DFT results

1. ferroelectric lithium niobate (R3c, rhombohedral): revPBE bulk elastic modulus 91 GPa [lab value: bulk modulus = 112 GPa]